[r2SCAN+U] CrMoO3 (space group P-3, No. 147): net magnetization = 0.0 Bohr magnetons per atom
[r2SCAN] Sc2Re (space group I4/mmm, No. 139): net magnetization = 0.0 Bohr magnetons per atom
[r2SCAN] Zn2BeN2 (space group P6_3/mmc, No. 194): net magnetization = 0.0 Bohr magnetons per atom
[r2SCAN+rVV10] AgNbSiS4 (space group Pm, No. 6): net magnetization = 0.0 Bohr magnetons per atom
[r2SCAN] RbCd2MnO4(OH)4 (space group P-1): net magnetization = 0.0 Bohr magnetons per atom
[r2SCAN+U] Na3Fe5O12 (space group I4_1/acd, No. 142): net magnetization = 0.1 Bohr magnetons per atom
[r2SCAN] GeNbO4 (space group P2_1/c, No. 14): net magnetization = 0.0 Bohr magnetons per atom
[r2SCAN+rVV10] Ru3P4 (space group P2_1/m, No. 11): net magnetization = 0.0 Bohr magnetons per atom
[r2SCAN+U] RuV2O6 (space group P-1): net magnetization = 0.2 Bohr magnetons per atom
[r2SCAN+rVV10] cubic nickel disulfide: net magnetization = 0.0 Bohr magnetons per atom
[r2SCAN] TiVFe6 (space group R-3m, No. 166): net magnetization = 1.4 Bohr magnetons per atom
[r2SCAN] MgFeCo2 (space group R3m, No. 160): net magnetization = 1.5 Bohr magnetons per atom
[r2SCAN+U+rVV10] nickel stannate (space group R-3, No. 148): net magnetization = 0.0 Bohr magnetons per atom
[r2SCAN+U] K2Fe2VO5(PO4) (space group C2/m): net magnetization = 0.0 Bohr magnetons per atom
[r2SCAN] Ca3Y2Sb4 (space group Cmcm, No. 63): net magnetization = 0.0 Bohr magnetons per atom
[r2SCAN] Sc3Ge2 (space group Pmma, No. 51) (remark: the magnetic order is undecided): net magnetization = 0.0 Bohr magnetons per atom
[r2SCAN] In4Si (space group P-43m): net magnetization = 0.0 Bohr magnetons per atom
[r2SCAN] Ba3FeTiN4 (space group C2/m, No. 12): net magnetization = 0.0 Bohr magnetons per atom
[r2SCAN+rVV10] Co2Al2S5 (space group I-4, No. 82): net magnetization = 0.0 Bohr magnetons per atom
[r2SCAN] Sc2MoN3 (space group C222, No. 21): net magnetization = 0.0 Bohr magnetons per atom
[r2SCAN] ZnMnO2 (space group P3m1, No. 156): net magnetization = 0.0 Bohr magnetons per atom
[r2SCAN+U] nickel pyrovanadate (space group C2/c, No. 15): net magnetization = 0.0 Bohr magnetons per atom
[r2SCAN+U] NaBa2Cu2O5 (space group Immm): net magnetization = 0.0 Bohr magnetons per atom
[r2SCAN+rVV10] HgNiSe2 (space group I2_12_12_1, No. 24): net magnetization = 0.0 Bohr magnetons per atom